Computed values

Compound & Symmetry & Method & Volume per atom [A^3/atom] \\
\hline
RuCuGaAl & F-43m & r2SCAN meta-GGA & 13.2 \\
Zr$_2$Bi & I4/mmm & rMS-RPBEl & 23.8 \\
SnHgS$_2$ & P3m1 & GGA-PBEsol & 26.4 \\
MnIr$_3$ & Pm-3m & rMS-RPBEl & 13.5 \\